Simulation summary

Rh2WO7 (space group P21/c)
functional: r2SCAN+rVV10
ρ: 7.56 g/cc
formation energy ΔEcp relative to the most competing phases: 59 meV per atom
cohesive energy (E_coh): 5.47 eV atom⁻¹
electronic DOS g(EF): 0.26 per eV per atom

La3CuO5 (space group P21/m, no. 11)
functional: r2SCAN+rVV10
ρ: 6.01 g/cc
formation energy ΔEcp relative to the most competing phases: 48 meV per atom
cohesive energy (E_coh): 6.62 eV atom⁻¹

CoWO4(CO2) (space group Pc, no. 7)
functional: r2SCAN+U
ρ: 5.30 g/cc
formation energy ΔEcp relative to the most competing phases: 53 meV per atom

Mg2MoO5 (space group C2/m, no. 12)
functional: r²SCAN
ρ: 3.33 g/cc
formation energy ΔEcp relative to the most competing phases: 61 meV per atom
cohesive energy (E_coh): 5.46 eV atom⁻¹

NbSi4N7 (space group F-43m)
functional: r²SCAN
ρ: 3.69 g/cc
formation energy ΔEcp relative to the most competing phases: 210 meV per atom
cohesive energy (E_coh): 5.91 eV atom⁻¹

Cs2MnTe2 (space group Ibam)
functional: r2SCAN+rVV10
ρ: 4.47 g/cc
formation energy ΔEcp relative to the most competing phases: -33 meV per atom
cohesive energy (E_coh): 3.12 eV atom⁻¹

VSi6C6HS2 (space group P3m1)
functional: r²SCAN
ρ: 3.13 g/cc
formation energy ΔEcp relative to the most competing phases: 62 meV per atom
cohesive energy (E_coh): 5.82 eV atom⁻¹
electronic DOS g(EF): 0.07 per eV per atom

HfNbNi2 (space group Pm, no. 6)
functional: r²SCAN
ρ: 11.02 g/cc
formation energy ΔEcp relative to the most competing phases: 56 meV per atom
cohesive energy (E_coh): 5.84 eV atom⁻¹
electronic DOS g(EF): 0.74 per eV per atom

NaVSe2 (space group R-3m)
functional: r2SCAN+rVV10
ρ: 4.67 g/cc
formation energy ΔEcp relative to the most competing phases: -39 meV per atom
cohesive energy (E_coh): 4.02 eV atom⁻¹
experimental value: density = 4.63 g/cm³ (type II, NaCrS2 type, 300 K, X-ray density, X-ray diffraction)

BaPt5In2 (space group Pnnm, no. 58)
functional: r²SCAN
ρ: 13.71 g/cc
formation energy ΔEcp relative to the most competing phases: 15 meV per atom
cohesive energy (E_coh): 5.08 eV atom⁻¹
electronic DOS g(EF): 0.42 per eV per atom

tetragonal scheelite BiVO4 (space group I41/a)
functional: r²SCAN
ρ: 7.06 g/cc
formation energy ΔEcp relative to the most competing phases: -61 meV per atom
cohesive energy (E_coh): 5.17 eV atom⁻¹
experimental value: BiVO4 (pucherite, Pbcn): density = 6.69 g/cm³

YTh3Cr8Al6C6 (space group Cm, no. 8)
functional: PBEsol
ρ: 7.10 g/cc
formation energy ΔEcp relative to the most competing phases: 17 meV per atom
electronic DOS g(EF): 0.69 per eV per atom

BaTi3Ga5 (space group P63/mmc, no. 194)
functional: r²SCAN
ρ: 5.57 g/cc
formation energy ΔEcp relative to the most competing phases: 327 meV per atom
cohesive energy (E_coh): 3.58 eV atom⁻¹
electronic DOS g(EF): 0.42 per eV per atom

lithium iron(III) diphosphate (LiFeP2O7) (space group Aem2, no. 39)
functional: r2SCAN+U
ρ: 2.66 g/cc
formation energy ΔEcp relative to the most competing phases: 132 meV per atom

ScAlZrSe5 (space group C2/m, no. 12)
functional: r2SCAN+rVV10
ρ: 4.54 g/cc
formation energy ΔEcp relative to the most competing phases: 31 meV per atom
cohesive energy (E_coh): 4.92 eV atom⁻¹

BaIr2S4 (space group P21/m, no. 11), NSP calculation
functional: r²SCAN
ρ: 6.84 g/cc
cohesive energy (E_coh): 5.05 eV atom⁻¹

NbIr2Zn (space group I4/mmm, no. 139)
functional: r²SCAN
ρ: 15.17 g/cc
cohesive energy (E_coh): 6.11 eV atom⁻¹
electronic DOS g(EF): 0.313 per eV per atom

K2LaTi2OsO9 (space group P-3m1)
functional: r2SCAN+U
ρ: 5.99 g/cc
formation energy ΔEcp relative to the most competing phases: 23 meV per atom

1T-titanium(IV) sulfide
functional: rev-vdW-DF2
ρ: 3.30 g/cc
formation energy ΔEcp relative to the most competing phases: -18 meV per atom
experimental value: density = 3.28 g/cm³

Nb2Mn4Si5 (space group Ibam)
functional: PBEsol
ρ: 6.62 g/cc
electronic DOS g(EF): 0.65 per eV per atom

MnGeO4 (space group Pmn21, no. 31)
functional: r²SCAN
ρ: 5.73 g/cc
cohesive energy (E_coh): 4.99 eV atom⁻¹

Zn2MnSnO6 (space group P-1, no. 2)
functional: r2SCAN+U+rVV10
ρ: 6.04 g/cc
formation energy ΔEcp relative to the most competing phases: 56 meV per atom

GaRuNbO6 (space group P-1, no. 2)
functional: r²SCAN
ρ: 6.25 g/cc
formation energy ΔEcp relative to the most competing phases: 13 meV per atom
electronic DOS g(EF): 0.14 per eV per atom

Na5BO4 (space group I222, no. 23)
functional: r²SCAN
ρ: 2.61 g/cc
formation energy ΔEcp relative to the most competing phases: 111 meV per atom
cohesive energy (E_coh): 4.09 eV atom⁻¹